bare a-InGaZnO4 slab, etch step CHF3(g) → CHF2 (on 1 O) + F (on 1 Ga), with the surface's O-Ga parted (CHF3 breaking its C-F bond), periodic surface cell, 1.16 nm² in area by rev-vdW-DF2//r2SCAN+rVV10 (remark: not checked against measurements; one patch of a glass that a learned potential made) => E_ads before reaction (negative = bound) -0.54 eV, ΔE_rxn (separated reactants → product) -1.66 eV
ditantalum nitride (P-3m1, #164), freestanding nanowire (growth direction [2-1-10], diameter 0.58 nm), wire stoichiometry Ta4N2, 6 atoms in the 1D unit cell by RPBE on rescaled r2SCAN geometries (remark: this method missed its lab check on elements' work functions) => work function 3.59 eV